r2SCAN meta-GGA predicts that tetragonal FrGaH₄ in No. 137 has an E_f of -0.25 eV/atom.
r2SCAN meta-GGA gives tetragonal MnPd₇P₂ in No. 139 an E_f of -0.51 eV/atom.